Computed values

compound; symmetry; case; functional; remark; result
bare Cu(111); -; "reaction RuO4 → RuO3* + O* at a full inhibitor layer of diethyl sulfide (bound by Et2S → C4H9S* + ½ H2; 2.7 per nm²), 1.48 nm² cell"; r2SCAN+rVV10; "not checked against measurements; the inhibitors move aside, over an unknown barrier"; reaction energy (from the separated reactants to the adsorbed products) -3.32 eV
substitutional iridium on an tungsten site in a-Ni55W45; -; site-averaged; RPBE on r2SCAN geometries; "not checked against measurements; a learned potential made the glass; only 1 site gave a value"; substitution energy (against bulk Ir and bulk W) -0.28 eV
MgSiO3 glass; -; one H2 molecule, bottleneck in one glass model, ring made of 2 Mg, 2 Si and 4 O atoms, centred 1.8 Å from the nearest unperturbed host atom, closest guest–host contact H–Mg at 1.86 Å; PBE0-D3(BJ) on r2SCAN+rVV10 geometries; "not checked against measurements; a learned potential made the glass; a lower path may be missing"; "barrier to permeation (highest point of the easiest path through the glass, relative to the free gas) 1.36 eV; barrier to diffusion (highest point of the easiest path through the glass, relative to the lowest site) 1.53 eV"
interstitial O2 molecule in 1:3:6 amorphous In-Ga-Zn oxide (ratio In:Ga:Zn); -; next to a void, where at charge 0 it settles as molecular O2 in the triplet state, one O lacking metal bonds and the other forming a 2.43 Å bond to Zn; r2SCAN meta-GGA; "a learned potential made the glass; not checked against measurements, and a related check on crystals missed; one site in one model"; effective correlation energy U 0.11 eV
amorphous In-Ga-Zn oxide (In:Ga:Zn = 5:1:6); -; "O atom (bonded to 1 In and 3 Zn; 3.79 Å from the defect) at interstitial H (charge -1; as H on metal; nearest metals Zn at 1.6 Å, Zn at 1.7 Å, In at 2.7 Å, In at 3.4 Å and Ga at 3.6 Å)"; LAK on r2SCAN geometries; "such values missed their lab check; a learned potential made the glass; usually not the lowest form at this charge; includes a lasting rearrangement of the glass"; quadrupole coupling C_Q of ¹⁷O -1.67 MHz
NiSi2; -; type A step (close-packed edge, {100}-type riser) between (111) terraces, fluorite-type, stepped (113) surface, no reconstruction, full Si-Ni-Si terrace termination, terrace width = 5.5 Å, step height = 1 layer, minimum-energy edge (PBEsol, mid-range μ), CN_min = 5 (Si), stoichiometric; RPBE on rescaled PBEsol geometries; such dipoles came out smaller than the few measured ones; step dipole moment per period (positive if it lowers the work function) -0.194 D
vapor-phase ligand metathesis of Si(CH3)4 with AlCl3 giving SiCl(CH3)3 and Al(CH3)Cl2; -; -; transition-state theory with Eckart tunneling on ωB97M-V//ωB97X-D3(BJ); not checked against measurements; "log10 of the rate constant in cm³ molecule⁻¹ s⁻¹ (100 °C, high-pressure limit) -28.8; log10 of the rate constant in cm³ molecule⁻¹ s⁻¹ (200 °C, high-pressure limit) -25.8; log10 of the rate constant in cm³ molecule⁻¹ s⁻¹ (300 °C, high-pressure limit) -23.8; log10 of the rate constant in cm³ molecule⁻¹ s⁻¹ (400 °C, high-pressure limit) -22.3"
Ge; -; Rh_Ge center, charge state -1, free-carrier scattering neglected, defect concentration 1 × 10²⁰ cm⁻³, T = 300 K, RTA; HSE06 (partly with r2SCAN force constants) + T-matrix and Boltzmann transport; "the same calculation in r2SCAN missed its lab check on dopants that give free carriers; rough, as its electronic state depends on the k-points; rough, as an atom is too loosely held to be harmonic; the force constants are rough"; "phonon frequency (below which 50% of the heat is carried) 2.6 THz; phonon mean free path (below which 50% of the heat is carried) 64 nm"
amorphous In-Ga-Zn oxide (In:Ga:Zn = 1:1:2); -; "O atom (bonded to 2 In and 1 Zn; 3.23 Å from the defect) at an O vacancy holding one H (charge +1; as H on metal; the missing O was bonded to 1 In and 2 Zn; nearest metals Zn at 1.8 Å, Zn at 1.9 Å, In at 2.8 Å, Zn at 2.8 Å and Zn at 3.3 Å)"; HSE06 on r2SCAN geometries; "such values missed their lab check; a learned potential made the glass"; quadrupole coupling C_Q of ¹⁷O 4.90 MHz
amorphous In-Ga-Zn oxide (In:Ga:Zn = 2:1:1); -; "O atom (of a hydroxyl; neighbours Ga at 1.98 Å (which has 5 O), In at 2.32 Å (5 O), In at 2.34 Å (5 O); H at 0.986 Å; 0.99 Å from the defect) at interstitial H (charge +1; as a hydroxyl; nearest metals Ga at 2.4 Å, In at 2.7 Å, In at 2.8 Å, Ga at 2.9 Å and Zn at 3.0 Å)"; LAK on r2SCAN geometries; "such values missed their lab check; a learned potential made the glass"; "quadrupole coupling C_Q of ¹⁷O -5.13 MHz; field-gradient asymmetry η 0.48"
ScGe; Cmcm; cell edges c, a, b in order of increasing length; PBEsol + Boltzmann transport with electron-phonon scattering; the same calculation in r2SCAN missed its lab check; "phonon-limited resistivity at 295 K (along a) 55.3 μΩ cm; phonon-limited resistivity at 295 K (along b) 29.5 μΩ cm; phonon-limited resistivity at 295 K (along c) 9.93 μΩ cm; phonon-limited resistivity at 295 K (from the conductivity's mean over directions) 19.7 μΩ cm; electron mean free path at 295 K, as ρλ over the phonon-limited resistivity 8.54 nm"
ScCuSi; P-62m; r2SCAN structure; GGA-PBEsol; -; "product ρλ of resistivity and mean free path (constant mean free path, along a) 56.1 ×10⁻¹⁶ Ω m²; product ρλ of resistivity and mean free path (constant mean free path, along c) 26.9 ×10⁻¹⁶ Ω m²; product ρλ of resistivity and mean free path (constant mean free path, from the conductivity's mean over directions) 41.2 ×10⁻¹⁶ Ω m²"